{"formula": "Se₅Zr", "sg": "Cmcm", "xc": "r2SCAN+rVV10", "remark": "without scattering by electrons", "r2SCAN phonon thermal conductivity in the a direction at 300 K from Boltzmann transport theory [W/(m·K)]": 4.31, "b-axis lattice thermal conductivity at 300 K from the Boltzmann transport equation with r2SCAN [W/(m·K)]": 0.56, "lattice thermal conductivity along [001] at 300 K obtained by solving the BTE with r2SCAN force constants [W/(m·K)]": 1.76, "isotopically pure average lattice thermal conductivity at 300 K (r2SCAN, BTE) [W/(m·K)]": 2.24, "lattice thermal conductivity along the most conductive direction at 300 K (BTE, r2SCAN) [W/(m·K)]": 4.31}
{"formula": "As₂SSc₃", "sg": "Immm", "xc": "DFT (PBEsol)", "bulk modulus B0 [GPa]": 97}
{"formula": "As₂CuGa₃Se₂", "sg": "P-4m2", "xc": "Boltzmann equation in the hybrid HSE06", "fractional contribution of the wave-like channel to κph at T = 300 K (BTE, HSE06 force constants) [%]": 1.00, "κL,max/κL,min at 300 K (HSE06, BTE)": 1.89, "smallest principal value of the HSE06 BTE lattice thermal conductivity tensor at 300 K [W/(m·K)]": 6.08, "mode-averaged relative phonon linewidth ⟨Γ/ω⟩ (HSE06 + BTE, 300 K) [%]": 1.23, "average lattice thermal conductivity at 300 K (HSE06) [W/(m·K)]": 9.7}
{"formula": "CsCl-type ClTl", "experimental value": "zone-centre TO phonon 63 cm⁻¹ (infrared reflectivity oscillator fit)", "xc": "PBE0", "remark": "without LO-TO splitting", "highest optical phonon frequency at Γ [cm^-1]": 27}